First-principles data

At the GGA-PBE level, Bi₂VMn (11-20) (No. 164) (4.2 Å thin film) shows a magnetization M of 1.50 μB/atom.
At the GGA-PBEsol level, copper(II) metavanadate (100) (No. 2) (13.8 Å thin film) shows a magnetization M of 0.11 μB/atom.
At the DFT-LDA level, CoMnGe (No. 194) shows a magnetization M of 1.02 μB/atom. Experimentally, it has a saturation moment per atom of 0.92 μB (Ni2In type).
At the PBE+U level, ramsdellite manganese(IV) oxide (100) (13.6 Å thin film) (remark: not the ground state) shows a magnetization M of 1.00 μB/atom.
According to GGA-PBEsol, Cu₂NiCo (110) (No. 47) (8.1 Å thin film) has a magnetization M of 0.53 μB/atom.
At the DFT-LDA level, CoFe₃ (100) (No. 51) (4.0 Å thin film) shows a magnetization M of 2.38 μB/atom.
At the DFT-LDA level, the (11-20) surface of CoAg (P-6m2) (7.9 Å film) shows a magnetization M of 0.77 μB/atom.
At the GGA-PBEsol level, cobalt monoaluminide (No. 187) shows a magnetization M of 0.29 μB/atom.
According to r²SCAN, L12 Pt₃Mn (111) (No. 221) (6.8 Å thin film) has a magnetization M of 1.25 μB/atom.
According to rev-vdW-DF2, B2 MnNi (110) (10.3 Å thin film) has a magnetization M of 2.17 μB/atom.
According to vdW-DF-cx, NiPtCo (No. 44) has a magnetization M of 0.93 μB/atom.
According to GGA-PBEsol, a (101) film of NiFe (about 10 Å thick, with Mn for the outermost Fe) has a magnetization M of 1.77 μB/atom.
According to WC, fcc nickel (111) (8.1 Å thin film) has a magnetization M of 0.68 μB/atom.
At the GGA-PBEsol level, wolframite nickel tungsten oxide (001) (7.4 Å thin film) shows a magnetization M of 0.33 μB/atom.
At the rev-vdW-DF2 level, Ni₂FeBr₆ (No. 12) shows a magnetization M of 0.89 μB/atom.
At the revPBE level, AlPtCo₂ (110) (No. 47) (8.5 Å thin film) shows a magnetization M of 0.75 μB/atom.
At the r²SCAN level, VHf₃N₄ (No. 65) shows a magnetization M of 0.22 μB/atom.
According to r²SCAN, H₂NiO₂ (No. 164) has a magnetization M of 0.40 μB/atom.
According to GGA-PBE, the (111) surface of L12 PdNi3 (Pm-3m) (6.3 Å film) has a magnetization M of 0.63 μB/atom.
According to RPBE, a (0001) film of Ir2Ni (about 13 Å thick ({111} on the underlying cubic axes)) has a magnetization M of 0.21 μB/atom.
At the GGA-PBE level, Ni2In-type NiMnGe (11-20) (4.1 Å thin film) shows a magnetization M of 1.22 μB/atom.
According to r²SCAN+D3(BJ), a 2D sheet of NdOI (No. 129) (1-layer) has a magnetization M of 1.00 μB/atom.
At the GGA-PBEsol level, CuCo₂ (10-10) (No. 164) (8.5 Å thin film) shows a magnetization M of 1.12 μB/atom.
At the revTPSS level, VTiSr₂O₆ (No. 123) (remark: doubtful: the smearing may have much effect on the result) shows a magnetization M of 0.10 μB/atom.